At the RPBE on r2SCAN geometries level, vacancy-mediated migration of Os in HfN (space group Fm-3m) (on Hf's site, paired with a vacancy of Hf, rich limits set by the pure elements or spontaneous vacancies, ignoring other compounds) (remark: the same calculation in r2SCAN missed its lab check; diffusion in real samples may be far faster) shows an activation energy for diffusion including vacancy formation in the hafnium-rich limit of 3.14 eV and an activation energy for diffusion including vacancy formation in the nitrogen-rich limit of 2.37 eV. According to PBE0-D3(BJ)/SMD//B3LYP-D4, Al-N bond breaking by HF(aq) in AlN modeled as an AlCl2(H2O)-NHAl(OH)2(H2O) cluster (3 further explicit waters, etchant at 1 mol/L, a path on which the metal first binds the new group) (remark: this method missed its lab check; includes the metal's uptake of water; the metal may hold too few waters; forms with a further bridge, which can be much lower, were left out) has a Gibbs free energy of the reactant complex relative to the separated reactants at 25 °C of -14.8 kJ mol⁻¹, a free energy of TS1 (Al–F formation with H transfer) relative to the isolated reactants at 25 °C of 11.3 kJ mol⁻¹, a ΔG(separated reactants → intermediate) at 25 °C, with the bond still intact and a new ligand other than water on the metal of -33.9 kJ mol⁻¹, a free energy of the second transition state (Al–N bond breaking) relative to the isolated reactants at 25 °C of 15.1 kJ mol⁻¹ and a G(product complex) − G(separated reactants) at 25 °C of -83.8 kJ mol⁻¹.